r²SCAN run on B2 GdCu finished: wavelength at the reflectance minimum = 470 nm, dip reflectivity R_dip = 35 %
r²SCAN run on Li2YScAg2In2 [P-4m2, tetragonal] finished: wavelength at the reflectance minimum = 510 nm, dip reflectivity R_dip = 43 %
r²SCAN run on Hf2Ru3Ga2 [C2/m] finished: wavelength at the reflectance minimum = 480 nm, dip reflectivity R_dip = 47 %
r²SCAN run on Sr4AgAuN2 [Amm2, orthorhombic] finished: wavelength at the reflectance minimum = 490 nm, dip reflectivity R_dip = 36 %